DFT results

DFT-r2SCAN run on CuScAsCl (R3m), sheet, 1 layer finished: density of states within about 0.2 eV of the Fermi energy = 0.472 states/eV per atom, spin polarization near the Fermi level = 44.92 %, maximum local spin moment = 0.284 μ_B
DFT-r2SCAN run on Si5CGe4 (R3m, rhombohedral), (11-20) face, 7.5 Å film finished: density of states within about 0.2 eV of the Fermi energy = 0.217 states/eV per atom
DFT-PBE run on Mn2WB4 (Immm, orthorhombic), (010) face, 4.6 Å film finished: density of states within about 0.2 eV of the Fermi energy = 0.606 states/eV per atom, spin polarization near the Fermi level = 11.05 %, maximum local spin moment = 2.444 μ_B
DFT-PBE run on NiFe (R-3m), (11-20) surface, 6.2 Å film finished: density of states within about 0.2 eV of the Fermi energy = 1.019 states/eV per atom, spin polarization near the Fermi level = -66.54 %, maximum local spin moment = 3.083 μ_B
vdW-DF-cx run on NiCo2Fe (P4/mmm, tetragonal) finished: density of states within about 0.2 eV of the Fermi energy = 1.155 states/eV per atom, average band velocity magnitude at E_F = 2.802 10⁵ m/s, spin polarization near the Fermi level = -63.02 %, maximum local spin moment = 2.361 μ_B
DFT-PBE run on WGeSi (P4/nmm, tetragonal), (100) face, 9.8 Å film finished: density of states within about 0.2 eV of the Fermi energy = 0.552 states/eV per atom
DFT (LDA) run on NiPt3Si4 (P2_1/m, monoclinic), (010) face, 8.8 Å film finished: density of states within about 0.2 eV of the Fermi energy = 0.368 states/eV per atom
DFT-r2SCAN run on Ti2SiGe (C2/m, monoclinic), (100) face, 6.5 Å film finished: density of states within about 0.2 eV of the Fermi energy = 0.585 states/eV per atom
DFT (LDA) run on NbTiSi4 (Pmma, orthorhombic), (100) face, 5.4 Å film finished: density of states within about 0.2 eV of the Fermi energy = 0.436 states/eV per atom
DFT-r2SCAN run on Ti2VMoN2 (Imm2), (100) surface, 4.0 Å film finished: density of states within about 0.2 eV of the Fermi energy = 0.764 states/eV per atom
DFT (LDA) run on ZnSiTe3 (R3m, rhombohedral), isolated sheet, 3 layers finished: density of states within about 0.2 eV of the Fermi energy = 0.476 states/eV per atom
DFT-PBEsol run on α-Zr (P63/mmc) finished: density of states within about 0.2 eV of the Fermi energy = 1.022 states/eV per atom, average band velocity magnitude at E_F = 3.338 10⁵ m/s
DFT-PBE run on RuMo (P-6m2, hexagonal), (11-20) face, 9.6 Å film finished: density of states within about 0.2 eV of the Fermi energy = 0.995 states/eV per atom
DFT-PBE run on AuCo3 (Pm-3m, cubic), (111) face, 8.4 Å film (remark: doubtful) finished: density of states within about 0.2 eV of the Fermi energy = 0.873 states/eV per atom, spin polarization near the Fermi level = -52.95 %
DFT-PBE run on ZrCoH3 (Cmcm), (100) surface, 7.1 Å film finished: density of states within about 0.2 eV of the Fermi energy = 0.432 states/eV per atom, spin polarization near the Fermi level = 26.35 %, maximum local spin moment = 0.758 μ_B
DFT-r2SCAN run on PdPtSi2 (Pmn2_1, orthorhombic), (010) face, 16.6 Å film finished: density of states within about 0.2 eV of the Fermi energy = 0.348 states/eV per atom
DFT-PBE run on TiIrO4 (Cmmm), (010) surface, 9.7 Å film finished: density of states within about 0.2 eV of the Fermi energy = 0.507 states/eV per atom
DFT-PBE run on Zr5HfN6 (C2/m, monoclinic), (010) face, 9.6 Å film finished: density of states within about 0.2 eV of the Fermi energy = 0.319 states/eV per atom
DFT-PBEsol run on TiHfSi (Cmcm, orthorhombic) finished: density of states within about 0.2 eV of the Fermi energy = 1.242 states/eV per atom
DFT-PBE run on GaAl2 (Immm), (001) surface, 17.4 Å film finished: density of states within about 0.2 eV of the Fermi energy = 0.463 states/eV per atom
PW91 run on rock-salt InSe (Fm-3m), (110) surface, 8.4 Å film finished: density of states within about 0.2 eV of the Fermi energy = 0.203 states/eV per atom
DFT-PBE run on SnCu3 (P6_3/mmc, hexagonal), (0001) face, 8.5 Å film finished: density of states within about 0.2 eV of the Fermi energy = 0.282 states/eV per atom
rev-vdW-DF2 run on SnCuS2 (P4mm, tetragonal), isolated sheet, 3 layers finished: density of states within about 0.2 eV of the Fermi energy = 0.417 states/eV per atom
PBE+D3(BJ) run on ZrSe3 (P2_1/m, monoclinic), isolated sheet, 2 layers (remark: doubtful) finished: density of states within about 0.2 eV of the Fermi energy = 0.095 states/eV per atom
WC run on CdAuMg2 (Fm-3m, cubic), (110) face, 9.4 Å film finished: density of states within about 0.2 eV of the Fermi energy = 0.329 states/eV per atom
DFT (LDA) run on MoVAs2 (P-3m1, trigonal), (10-10) face, 8.6 Å film finished: density of states within about 0.2 eV of the Fermi energy = 0.969 states/eV per atom
DFT-PBE run on TaTiN2 (P-3m1, trigonal), (10-10) face, 10.2 Å film finished: density of states within about 0.2 eV of the Fermi energy = 0.493 states/eV per atom
DFT-PBE run on PdNi (R-3m, rhombohedral), (11-20) face, 4.0 Å film finished: density of states within about 0.2 eV of the Fermi energy = 1.800 states/eV per atom, spin polarization near the Fermi level = -75.20 %, maximum local spin moment = 0.906 μ_B
DFT-PBEsol run on HfVN2 (P-6m2), (11-20) surface, 5.3 Å film finished: density of states within about 0.2 eV of the Fermi energy = 0.512 states/eV per atom
DFT-PBEsol run on NiPtSi2 (Pmn2_1, orthorhombic), (100) face, 7.0 Å film finished: density of states within about 0.2 eV of the Fermi energy = 0.433 states/eV per atom
DFT (LDA) run on PtNiGeSi (P4mm), (110) surface, 9.5 Å film finished: density of states within about 0.2 eV of the Fermi energy = 0.266 states/eV per atom
DFT (LDA) run on TiHfGe2 (Amm2, orthorhombic) finished: density of states within about 0.2 eV of the Fermi energy = 0.460 states/eV per atom, average band velocity magnitude at E_F = 3.836 10⁵ m/s